{"compound": "transition state of the gas-phase oxidative addition RhCp + PH3 → RhH(PH2)Cp", "system": "step 2 of 2 on the triplet surface", "method": "ωB97X-D3(BJ)", "P–H separation for the bond that undergoes scission in the reaction [angstrom]": 2.05, "Mayer bond order of the reaction's scissile P–H bond": 0.28, "separation of the rhodium and phosphorus atoms between which the reaction forms a bond [angstrom]": 2.21, "Mayer bond order of the Rh–P bond formed in the reaction": 1.00, "separation of the rhodium and hydrogen atoms between which the reaction forms a bond [angstrom]": 1.59, "Mayer bond order of the Rh–H bond formed in the reaction": 0.68}
{"compound": "gas-phase oxidative addition of PH₃ to Ru(dmbd)(CO)₂ to give RuH(dmbd)(PH₂)(CO)₂", "system": "dmbd: 2,3-dimethylbutadiene", "method": "ωB97X-D3(BJ)", "remark": "a species has a lower, rearranged form", "P–H distance in the product (broken bond) [angstrom]": 2.52, "Mayer bond order between the formerly bonded P and H atoms in the product": 0.08, "Ru-P distance in the product (new bond) [angstrom]": 2.46, "product Mayer bond order for the newly created Ru–P bond": 0.84, "Ru-H distance in the product (new bond) [angstrom]": 1.59, "product Mayer bond order for the newly created Ru–H bond": 0.80}